{"formula": "neutral Ti atom interacting with a neutral Tc atom in vacuum", "case": "lowest potential curve found, separated-atom asymptote set to zero", "xc": "scalar-relativistic MP2", "remark": "not checked against measurements", "interaction energy ΔE_int at 0.9 Å [eV]": 166.7, "interaction energy ΔE_int at 1 Å [eV]": 95.32, "interaction energy ΔE_int at 1.1 Å [eV]": 53.32}
{"formula": "w-aluminum nitride", "case": "vacancy–Li complex (V(N)–Li(Al)), ground-state configuration in each charge state", "xc": "hybrid DFT (HSE06)", "remark": "not checked against measurements", "(−/0) defect level above the top of the valence band [eV]": 2.02, "rate of change with pressure of E_T − E_V for the (0/-1) level [meV/GPa]": -22, "rate of change with pressure of E_C − E_T for the (0/-1) level [meV/GPa]": 65}
{"formula": "a single Cu adatom on Au(111) under 3% of biaxial compression", "xc": "transition-state theory on RPBE with r²SCAN+rVV10's prefactor", "remark": "not checked against measurements; only a scale, as the barrier is under 3 kT", "hopping rate per path in the easiest direction at 25 °C [s⁻¹]": 5.4e+11, "hopping rate per path in the easiest direction at 100 °C [s⁻¹]": 7.3e+11, "hopping rate per path in the easiest direction at 250 °C [s⁻¹]": 1e+12, "hopping rate per path in the easiest direction at 400 °C [s⁻¹]": 1.3e+12}
{"formula": "neutral He atom interacting with a neutral Ir atom in vacuum", "case": "energies in the center-of-mass system, collision at zero impact parameter, lowest state found", "xc": "scalar-relativistic PBE0", "remark": "not checked against measurements", "apsis of the collision at 300 eV [Å]": 0.4746, "apsis of the collision at 1000 eV [Å]": 0.3014, "apsis of the collision at 3000 eV [Å]": 0.1848}